Calculated properties

According to r2SCAN, Ga$_{2}$Ag$_{2}$Se$_{3}$S (space group C2, monoclinic) has a largest linear electro-optic coefficient of 4.31 pm/V, a (n³r)_max of 86.1 pm/V and a maximum electro-optic figure of merit n³r/ε (ε along the field) of 8.26 pm/V.

According to r2SCAN, Cs2LiPO4 (space group Cmc21) has a largest linear electro-optic coefficient of 2.48 pm/V, a (n³r)_max of 10.6 pm/V and a maximum electro-optic figure of merit n³r/ε (ε along the field) of 1.42 pm/V.

At the r2SCAN level, CdLi$_{2}$SiS$_{4}$ (space group Pmn2$_{1}$, orthorhombic) shows a largest linear electro-optic coefficient of 1.45 pm/V, a (n³r)_max of 13.4 pm/V and a maximum electro-optic figure of merit n³r/ε (ε along the field) of 1.78 pm/V.

According to r2SCAN, ZnCa$_{2}$AsP (space group Cmc2$_{1}$, orthorhombic) has a largest linear electro-optic coefficient of 0.62 pm/V, a (n³r)_max of 15.7 pm/V and a maximum electro-optic figure of merit n³r/ε (ε along the field) of 0.96 pm/V.

At the r2SCAN level, BaSnTeO6 (space group P312) shows a largest linear electro-optic coefficient of 0.27 pm/V, a (n³r)_max of 1.56 pm/V and a maximum electro-optic figure of merit n³r/ε (ε along the field) of 0.16 pm/V.

According to r2SCAN and r2SCAN+rVV10, W$_{2}$MoSe$_{6}$ (tungsten molybdenum selenide) (space group P3m1, trigonal) has a largest linear electro-optic coefficient of 0.14 pm/V, a (n³r)_max of 1.85 pm/V and a maximum electro-optic figure of merit n³r/ε (ε along the field) of 0.33 pm/V.

According to r2SCAN, BeBaSiO$_{4}$ (space group Cm, monoclinic) has a largest linear electro-optic coefficient of 3.30 pm/V, a (n³r)_max of 15.5 pm/V and a maximum electro-optic figure of merit n³r/ε (ε along the field) of 1.84 pm/V.

According to r2SCAN, LiSrB3S6 (space group Cc) has a largest linear electro-optic coefficient of 1.51 pm/V, a (n³r)_max of 12.9 pm/V and a maximum electro-optic figure of merit n³r/ε (ε along the field) of 1.78 pm/V.

According to r2SCAN, Y2MoSiO8 (space group I-4) has a largest linear electro-optic coefficient of 3.52 pm/V, a (n³r)_max of 31.0 pm/V and a maximum electro-optic figure of merit n³r/ε (ε along the field) of 2.00 pm/V.

At the r2SCAN and r2SCAN+rVV10 level, Cu$_{2}$InAlTe$_{4}$ (copper indium aluminum telluride) (space group I$\bar{4}$, tetragonal) shows a largest linear electro-optic coefficient of 5.12 pm/V, a (n³r)_max of 159 pm/V and a maximum electro-optic figure of merit n³r/ε (ε along the field) of 13.5 pm/V.

According to r2SCAN and r2SCAN+rVV10, Ba$_{4}$Si$_{2}$Te$_{5}$Se$_{3}$ (space group P1, triclinic) has a largest linear electro-optic coefficient of 1.14 pm/V, a (n³r)_max of 17.1 pm/V and a maximum electro-optic figure of merit n³r/ε (ε along the field) of 1.52 pm/V.

At the r2SCAN and r2SCAN+rVV10 level, NH4NaSO4·2H2O (space group P212121) shows a largest linear electro-optic coefficient of 0.77 pm/V, a (n³r)_max of 2.47 pm/V and a maximum electro-optic figure of merit n³r/ε (ε along the field) of 0.50 pm/V.